Computed values

| Formula | Symmetry | Case | Functional | Remark | Surface energy [J/m^2] |
|---|---|---|---|---|---|
| PbMg₁₆Ti₇O₃₂ | C2 | (22-1) slab | r²SCAN | - | 1.21 |
| Zr3NbO | Pm-3m | (111) surface | r²SCAN | - | 1.93 |
| SrMg₈Cd₁₅S₂₄ | P1 | (10-1) slab | r²SCAN | - | 0.49 |
| Zr₂CoAl₃ | R-3m | (21-31) slab | r²SCAN | - | 2.02 |
| Dy₃Ni₃Ga₈ | Immm | (001) slab, no spin | r²SCAN | - | 1.27 |
| AlTaO₄ | I4₁md | (110) slab | r²SCAN | - | 1.32 |
| Sc2WO6 | P42/mnm | (201) surface | r²SCAN | - | 1.21 |
| α-SnO | P4/nmm | (001) surface | r2SCAN+rVV10 | - | 0.27 |
| C₆H₁₈B₁₀O₂ | P-1 | (110) slab | r2SCAN+rVV10 | - | 0.12 |
| Hf₆Rh₇Ga₁₆ | Fm-3m | (100) slab | r²SCAN | - | 1.65 |
| Ta₅Mo | P4/mmm | (001) slab | r²SCAN | - | 2.75 |
| SmFe₆Ga₆ | Immm | (001) slab | r²SCAN | - | 1.60 |
| Zr₂Be₃Si | Fmmm | (111) slab | r²SCAN | - | 2.14 |
| InSbSe | R-3m | (10-11) slab | r2SCAN+rVV10 | - | 0.03 |
| Pt3Sn2Sb4 | Pm | (11-2) surface | r²SCAN | - | 0.84 |
| weberite Sr₂Sb₂O₇ | - | (110) slab | r2SCAN+rVV10 | may be polar | 1.62 |
| InGaSeS | P-3m1 | (0001) surface | r2SCAN+rVV10 | - | 0.13 |
| Ni5O8 | R-3m | (01-12) surface | r2SCAN+U+rVV10 | may be polar | 1.43 |
| Pt2ZnIn2 | P-3m1 | (0001) surface | r²SCAN | - | 1.00 |
| Ir₃Zn | P6₃/mmc | (11-20) slab | r²SCAN | - | 2.06 |
| BaY₆Si₃B₆O₂₄F₂ | P3m1 | (20-21) slab | r²SCAN | - | 1.44 |
| MnFe₁₄Al | Cmmm | (010) slab | r²SCAN | - | 2.35 |
| Mg2MnNb2O8 | C2/c | (100) surface | r²SCAN | - | 1.05 |
| InMo₃Te₃ | P6₃/m | (23-50) slab | r2SCAN+rVV10 | - | 0.30 |
| cuprite (Cu₂O) | - | (211) slab | r²SCAN | may be polar | 1.12 |
| Pb₃(AsO₄)₂ | R-3m | (10-11) slab | r²SCAN | may be polar | 0.66 |
| CsLa₂CuSe₄ | Cmcm | (110) slab | r2SCAN+rVV10 | - | 0.61 |
| CuIn₂S₃I | P1 | (100) slab | r²SCAN | - | 0.23 |
| MnP-type IrSi | - | (010) slab | r2SCAN+rVV10 | - | 2.36 |
| SrIn₂P₂ | P6₃/mmc | (21-30) slab | r2SCAN+rVV10 | - | 0.94 |
| LuVO4 | Cmcm | (112) surface | r²SCAN | - | 0.80 |
| CoAs | P63/mmc | (11-24) surface | r2SCAN+rVV10 | - | 1.50 |